Formula  Space group  Method  Energy above the convex hull [meV per atom]  E_coh per atom [eV/atom]  Mass density [g cm⁻³]  Heat of formation with spin-orbit effects included [eV/atom]
F7Na2Re  #15  r2SCAN  2  4.26  4.67  -2.668